Calculated properties

gamma-Sr₂GeSe₄, Li_Sr, site 4b at 0.25 0.19 0.45 / r2SCAN+rVV10 with HSE06 band edges (remark: further charges may be stable) / PL FWHM (300 K, electron capture, initial charge 0) 0.40 eV
MgO (magnesium oxide), V_O / r2SCAN with HSE06 band edges (remark: further charges may be stable) / FWHM at 300 K of the luminescence from hole capture by a centre of charge 0 0.72 eV
AuGaS₂ (Cc), Ga_S, site 4a at 0.17 0.38 0.18 / r2SCAN with HSE06 band edges (remark: further charges may be stable) / PL FWHM (300 K, electron capture, initial charge 0) 0.38 eV
AlAs (aluminum arsenide), V_As / HSE06 hybrid DFT / FWHM at 300 K of the luminescence from hole capture by a centre of charge 0 0.36 eV
burpalite (Na₂CaZrSi₂O₇F₂), Mg_Na, site 4e at 0.11 0.07 0.12 / r2SCAN with HSE06 band edges / FWHM at 300 K of the luminescence from hole capture by a centre of charge 0 0.79 eV
LiCaYBr₆ (P3̄1c), O_Br / r2SCAN+rVV10 with HSE06 band edges / PL FWHM (300 K, electron capture, initial charge 0) 0.64 eV
Ba3CdTa2O9 (P-3m1), Ni on Ta's site / r2SCAN with HSE06 band edges (remark: further charges may be stable) / PL FWHM (300 K, electron capture, initial charge -1) 0.64 eV
Ba6SrZr(BO3)6 (R-3), Ba vacancy / r2SCAN with HSE06 band edges (remark: further charges may be stable) / PL FWHM (300 K, electron capture, initial charge -1) 0.78 eV
K2ZrSi3O9 (P63/m), K vacancy / r2SCAN with HSE06 band edges (remark: further charges may be stable) / PL FWHM (300 K, electron capture, initial charge 0) 0.84 eV
Mg₂AsN₃ (Cmc2₁), vanadium incorporated on the Mg sublattice / r2SCAN with HSE06 band edges / PL FWHM (300 K, electron capture, initial charge +2) 0.58 eV
ordered Mg₀.₅Zn₀.₅Se (I4̄2d), V_Mg / r2SCAN+rVV10 with HSE06 band edges (remark: further charges may be stable) / PL FWHM (300 K, electron capture, initial charge -1) 0.38 eV
KNdS₂ (R3̄m), Mg_Nd / r2SCAN+rVV10 with HSE06 band edges (remark: further charges may be stable) / PL FWHM (300 K, electron capture, initial charge 0) 0.55 eV